First-principles data

Calculations on La2NiAu (Pmc21) with r2SCAN yield a number of 5d electrons per lanthanum atom in filled states of 2.3, a centroid of the occupied La 5d PDOS (E$_{F}$ = 0) of -1.95 eV, a number of 4f electrons per lanthanum atom in filled states of 0.2, a centroid of the occupied La 4f PDOS (E$_{F}$ = 0) of -1.79 eV, a number of 3d electrons per nickel atom in filled states of 8.9 and a centroid of the occupied Ni 3d PDOS (E$_{F}$ = 0) of -1.59 eV.

Calculations on NbReSi (#189) with r2SCAN yield a number of 4d electrons per niobium atom in filled states of 4.3, a centroid of the occupied Nb 4d PDOS (E$_{F}$ = 0) of -3.51 eV, a number of 5d electrons per rhenium atom in filled states of 6.1, a centroid of the occupied Re 5d PDOS (E$_{F}$ = 0) of -3.51 eV, a number of 3p electrons per silicon atom in filled states of 2.8 and a centroid of the occupied Si 3p PDOS (E$_{F}$ = 0) of -4.86 eV.

Calculations on A15 V3Ga (Pm-3n) with r2SCAN yield a number of 3d electrons per vanadium atom in filled states of 3.9, a centroid of the occupied V 3d PDOS (E$_{F}$ = 0) of -1.51 eV, a number of 4s electrons per gallium atom in filled states of 1.2, a centroid of the occupied Ga 4s PDOS (E$_{F}$ = 0) of -7.27 eV, a number of 4p electrons per gallium atom in filled states of 2.8 and a centroid of the occupied Ga 4p PDOS (E$_{F}$ = 0) of -2.85 eV.

With r2SCAN, we obtain for HfNb$_{3}$Al$_{2}$C$_{2}$ (#156) a number of 5d electrons per hafnium atom in filled states of 3.0, a centroid of the occupied Hf 5d PDOS (E$_{F}$ = 0) of -3.02 eV, a number of 4d electrons per niobium atom in filled states of 4.1, a centroid of the occupied Nb 4d PDOS (E$_{F}$ = 0) of -3.08 eV, a number of 3p electrons per aluminum atom in filled states of 2.2 and a centroid of the occupied Al 3p PDOS (E$_{F}$ = 0) of -2.85 eV.